Formula  System  Functional  Remark  Quadrupole coupling C_Q of ¹⁷O [MHz]
low-density a-InGaZnO₄ (ρ = 5.53 g/cm³)  O atom (bonded to 1 In and 2 Zn; 3.83 Å from the defect) at interstitial H (charge +1; as a hydroxyl; nearest metals Zn at 2.4 Å, Ga at 2.6 Å, Ga at 2.6 Å, In at 3.1 Å and Zn at 3.2 Å)  HSE06 on r²SCAN geometries  such values missed their lab check; a learned potential made the glass  4.44